Simulation summary

formula  case  method  remark  intrinsic coercive field from the path's steepest slope (forward) [MV/cm]  intrinsic coercive field from the path's steepest slope (backward) [MV/cm]
Al0.75Sc0.25N:P (wurtzite, 2.08% of anion sites substituted)  stress-free, one quasi-random Al36Sc12PN47 cell, uniform polarization reversal through the layered hexagonal structure  DFT-LDA  the same calculation in r2SCAN+rVV10 missed its lab check; real films switch at far lower fields  15.0  14.4